Simulation summary

| formula | system | theory | remark | ¹⁷O C_Q [MHz] |
|---|---|---|---|---|
| a-InGaZnO₄ model prepared by cooling at 3 K/ps | O atom (bonded to 1 In and 2 Zn; 3.76 Å from the defect) at an O vacancy (charge +2; the missing O was bonded to 1 In, 1 Ga and 2 Zn; nearest metals Zn at 2.1 Å, Zn at 2.3 Å, In at 2.5 Å, Zn at 3.0 Å and Ga at 3.1 Å) | HSE06 on r2SCAN geometries | such values missed their lab check; a learned potential made the glass; includes a lasting rearrangement of the glass | 3.29 |